DFT results

ZrPtSi in Pnma, (010) surface, 7.8 Å film
functional: DFT-PBE
electron work function: 4.40 eV